Simulation summary

At the RPBE level, Cl at the Cu/TiN coincidence phase boundary with (111) planes facing each other and Ti-terminated TiN (one solute atom per 0.66 nm², matched at 4:3 surface cells, rotated by 30°, TiN strained by -2.4% and -2.4%) (remark: the same calculation in r2SCAN missed its lab check; an idealized interface, with no sites tried inside the TiN; the conductor would break within itself first) shows a Rice-Wang embrittlement energy per solute atom, signed negative for embrittlers and positive for cohesion enhancers, solute ending up on the Cu fracture surface of -2.42 eV.

At the DFT-r2SCAN level, interstitial O segregated to the RuAl(110)/WC-structured TaN(0001) interface with Ta termination of the TaN (one solute atom per 1.51 nm², matched at 6:10 surface cells, rotated by 24.7°, TaN strained by 1.6% and -0.5%) (remark: this method missed its lab check; an idealized interface, with no sites tried inside the TaN; its electronic state is unsure; the host has moments that may be an artifact; the conductor would break within itself first) shows a Rice-Wang change in work of separation per solute atom, solute on the RuAl fracture surface (negative if embrittling) of -0.60 eV and a change in ideal work of separation per unit area on solute segregation, solute remaining on the RuAl surface of -0.06 J/m².

According to DFT-PBEsol, molybdenum at the (11-23)[1-100] symmetric tilt grain boundary in hcp ruthenium (one solute atom per 0.83 nm²) (remark: only its sign in r2SCAN was checked against measurements) has a free-surface minus interface segregation energy per solute atom (Rice-Wang, negative = embrittling), with the solute at its as-cleaved surface site of 0.24 eV.

According to RPBE, chlorine substituting for nickel at the Σ5 (210)[001] symmetric tilt grain boundary in fluorite NiSi2 (one solute atom per 1.30 nm²) (remark: not checked against measurements; a lower, rearranged form isn't counted; the cut leaves faces that lie above the crystal's plain ones) has a change in Griffith work of interfacial separation per solute atom (Rice-Wang, negative if embrittling), solute at the energetically preferred site on either fracture surface of -3.00 eV.

According to DFT-r2SCAN, tantalum substituted for silicon at the (112)[1-10] symmetrical tilt grain boundary in C11b-structured MoSi2 (one solute atom per 0.82 nm²) (remark: not checked against measurements) has a change in Griffith work of interfacial separation per solute atom (Rice-Wang, negative if embrittling), solute at the energetically preferred site on either fracture surface of 0.27 eV, a W_sep(segregated) − W_sep(clean), solute at the lowest-energy site on either fracture surface of 0.05 J/m² and a free-surface segregation energy ΔE_seg^FS in MoSi2, relative to the solute on a substitutional bulk site, for the most stable site on either fracture surface (negative = segregation favored) of -1.89 eV.

According to DFT-PBEsol, Cl at the Rh(111)/α-quartz SiO2(0001) coincidence interface with O-terminated SiO2 (one solute atom per 0.81 nm², matched at 13:4 surface cells, rotated by 13.9°, SiO2 strained by -1.5% and -1.5%) (remark: the same calculation in r2SCAN missed its lab check; an idealized interface, with no sites tried inside the SiO2; a lower, rearranged form isn't counted; the fracture surfaces are metastable; the bare oxygen-rich face may have a lower form) has a Rice-Wang embrittlement energy per solute atom, signed negative for embrittlers and positive for cohesion enhancers, solute ending up on the Rh fracture surface of -3.69 eV.

According to DFT-PBEsol, interstitial H segregated to the RuAl(110)/3C-SiC(111) interface with Si termination of the SiC (one solute atom per 1.64 nm², matched at 13:20 surface cells, rotated by 16.1°, SiC strained by 0.8% and -1.3%) (remark: the same calculation in r2SCAN missed its lab check; an idealized interface, with no sites tried inside the SiC; includes a transfer of charge that parted faces wouldn't have) has a Rice-Wang change in work of separation per solute atom, solute on the SiC fracture surface (negative if embrittling) of -1.05 eV.

At the RPBE level, Cl segregated to the coincidence interface between Cu(111) and Al-terminated wurtzite AlN(0001) (one solute atom per 0.72 nm², matched at 13:9 surface cells, rotated by 13.9°, AlN strained by -2.2% and -2.2%) (remark: the same calculation in r2SCAN missed its lab check; an idealized interface, with no sites tried inside the AlN; the conductor would break within itself first) shows a Rice-Wang embrittlement energy per solute atom, signed negative for embrittlers and positive for cohesion enhancers, solute ending up on the Cu fracture surface of -1.67 eV.

According to DFT-PBEsol, Mn at the coincidence-lattice interface between Rh(111) and Si-terminated 3C-SiC(111) (one solute atom per 0.75 nm², matched at 4:3 surface cells, rotated by 30°, SiC strained by 0.7% and 0.7%) (remark: the same calculation in r2SCAN missed its lab check; an idealized interface, with no sites tried inside the SiC; the conductor would break within itself first; includes a transfer of charge that parted faces wouldn't have) has a Rice-Wang change in work of separation per solute atom, solute on the SiC fracture surface (negative if embrittling) of 0.71 eV.

At the RPBE level, C at the coincidence-lattice interface between Ir(111) and Si-terminated 3C-SiC(111) (one solute atom per 0.77 nm², matched at 4:3 surface cells, rotated by 30°, SiC strained by 1.9% and 1.9%) (remark: the same calculation in r2SCAN missed its lab check; an idealized interface, with no sites tried inside the SiC; the conductor would break within itself first) shows a Rice-Wang embrittlement energy per solute atom, signed negative for embrittlers and positive for cohesion enhancers, solute ending up on the Ir fracture surface of -1.42 eV.

According to DFT-PBEsol, Si at the coincidence interface of Cu(111) with bcc Ta(110) (one solute atom per 0.78 nm², matched at 14:10 surface cells, rotated by 10.2°, Ta strained by 3.1% and -2.7%) (remark: the same calculation in r2SCAN missed its lab check; an idealized interface, with no sites tried inside the Ta; the conductor would break within itself first) has a Rice-Wang embrittlement energy per solute atom, signed negative for embrittlers and positive for cohesion enhancers, solute ending up on the Ta fracture surface of 0.20 eV.

At the DFT-PBEsol level, Ta segregated at the Σ5 (210)[001] symmetric tilt grain boundary in bcc Mo (one solute atom per 0.89 nm²) (remark: only its sign in r2SCAN was checked against measurements) shows a change in Griffith work of interfacial separation per solute atom (Rice-Wang, negative if embrittling), solute at the energetically preferred site on either fracture surface of 0.12 eV.

At the DFT-PBEsol level, Si at the fcc Cu Σ5 (210)[001] symmetric tilt GB (one solute atom per 0.86 nm²) (remark: only its sign in r2SCAN was checked against measurements) shows a free-surface minus interface segregation energy per solute atom (Rice-Wang, negative = embrittling), with the solute at its as-cleaved surface site of 0.03 eV.

At the RPBE level, Cd at the fcc Al Σ5 (210)[001] symmetric tilt GB (one solute atom per 0.89 nm²) (remark: only its sign in r2SCAN was checked against measurements) shows a free-surface minus interface segregation energy per solute atom (Rice-Wang, negative = embrittling), with the solute at its as-cleaved surface site of -0.41 eV.

At the DFT-r2SCAN level, Cl substituting for Si at the coincidence interface of C54 TiSi2(001) with Ru(0001) (one solute atom per 0.79 nm², matched at 1:3 surface cells, rotated by 29.9°, Ru strained by 2% and 1.4%, with a the shortest axis and c the longest) (remark: this method missed its lab check; an idealized interface, with no sites tried inside the Ru; a lower, rearranged form isn't counted; the conductor would break within itself first) shows a Rice-Wang change in work of separation per solute atom, solute on the TiSi2 fracture surface (negative if embrittling) of -2.63 eV and a change in ideal work of separation per unit area on solute segregation, solute remaining on the TiSi2 surface of -0.54 J/m².

According to r²SCAN+rVV10, interfacial Mn in a coherent heterostructure of Cu(111) and two h-BN layers (one solute atom per 0.66 nm², matched at 1:1 surface cells, rotated by 0°, BN strained by 0.7% and 0.7%) (remark: the same calculation in r2SCAN missed its lab check; an idealized interface, with no sites tried inside the BN) has a Rice-Wang embrittlement energy per solute atom, signed negative for embrittlers and positive for cohesion enhancers, solute ending up on the Cu fracture surface of -0.06 eV and a work of separation with solute minus that without, per area (solute on the Cu side of the fracture) of -0.01 J/m².

At the RPBE level, RuAl (CsCl prototype), Σ3 (112)[1-10] symmetric tilt grain boundary, Mo on Al site (one solute atom per 0.87 nm²) (remark: not checked against measurements) shows a change in Griffith work of interfacial separation per solute atom (Rice-Wang, negative if embrittling), solute at the energetically preferred site on either fracture surface of 0.41 eV.

At the DFT-PBEsol level, B at the Ir/TiN coincidence phase boundary with (111) planes facing each other and Ti-terminated TiN (one solute atom per 1.02 nm², matched at 16:13 surface cells, rotated by 13.9°, TiN strained by 0.8% and 0.8%) (remark: the same calculation in r2SCAN missed its lab check; an idealized interface, with no sites tried inside the TiN; the conductor would break within itself first) shows a Rice-Wang change in work of separation per solute atom, solute on the TiN fracture surface (negative if embrittling) of 0.83 eV.

At the DFT-r2SCAN level, NiAl (CsCl prototype), Σ3 (112)[1-10] symmetric tilt grain boundary, Cl on Al site (one solute atom per 0.80 nm²) (remark: not checked against measurements) shows a change in Griffith work of interfacial separation per solute atom (Rice-Wang, negative if embrittling), solute at the energetically preferred site on either fracture surface of -4.69 eV, a W_sep(segregated) − W_sep(clean), solute at the lowest-energy site on either fracture surface of -0.94 J/m² and a free-surface segregation energy ΔE_seg^FS in NiAl, relative to the solute on a substitutional bulk site, for the most stable site on either fracture surface (negative = segregation favored) of -5.44 eV.

At the DFT-r2SCAN level, titanium substituted for silicon at the (112)[1-10] symmetrical tilt grain boundary in C11b-structured WSi2 (one solute atom per 0.82 nm²) (remark: not checked against measurements) shows a free-surface minus interface segregation energy per solute atom (Rice-Wang, negative = embrittling), with the solute at its as-cleaved surface site of 0.66 eV, an areal change in separation energy caused by the solute, with no solute rearrangement to other sites on the fracture surface of 0.13 J/m² and a free-surface segregation energy ΔE_seg^FS in WSi2, relative to the solute on a substitutional bulk site, with the solute where cleavage leaves it (negative = segregation favored) of -0.78 eV.

According to RPBE, an atom of sulfur in place of silicon at the coincidence boundary between (0001)-oriented titanium and the Si-terminated (111) face of CoSi2 (one solute atom per 0.86 nm², matched at 7:12 surface cells, rotated by 10.9°, Ti strained by -2.2% and -2.2%) (remark: the same calculation in r2SCAN missed its lab check; an idealized interface, with no sites tried inside the Ti; the partner has distorted; the fracture surfaces are metastable; the interface was relaxed in a higher electronic state; the conductor would break within itself first) has a Rice-Wang embrittlement energy per solute atom, signed negative for embrittlers and positive for cohesion enhancers, solute ending up on the Ti fracture surface of -1.52 eV.

According to DFT-PBEsol, Sb_Si substitutional defect at the coincidence-site interface of tetragonal-phase MoSi2(110) and Ti-terminated TiN(111) (one solute atom per 0.71 nm², matched at 4:9 surface cells, rotated by 0.1°, TiN strained by 0.9% and 0.6%) (remark: the same calculation in r2SCAN missed its lab check; an idealized interface, with no sites tried inside the TiN; the conductor would break within itself first) has a Rice-Wang change in work of separation per solute atom, solute on the TiN fracture surface (negative if embrittling) of -2.00 eV.

At the DFT-PBEsol level, Ti at the coincidence interface of Ru(0001) with Ti-terminated TiN(111) (one solute atom per 1.01 nm², matched at 16:13 surface cells, rotated by 13.9°, TiN strained by 0.3% and 0.3%) (remark: the same calculation in r2SCAN missed its lab check; an idealized interface, with no sites tried inside the TiN; the conductor would break within itself first) shows a Rice-Wang change in work of separation per solute atom, solute on the TiN fracture surface (negative if embrittling) of 2.10 eV.

At the RPBE level, As substituting for Si at the Σ3 (112)[1-10] symmetric tilt boundary in fluorite CoSi2 (one solute atom per 1.04 nm²) (remark: not checked against measurements; the fracture surfaces are metastable) shows a change in Griffith work of interfacial separation per solute atom (Rice-Wang, negative if embrittling), solute at the energetically preferred site on either fracture surface of -1.19 eV.